DFT results

P at the Σ5 (001) twist grain boundary in bcc Mo (most stable interstitial site, one solute atom per 0.99 nm²) was studied in DFT-r2SCAN (remark: this method missed its lab check), where its energy change on moving the solute from a substitutional site in bulk Mo to the segregation site equals -1.63 eV.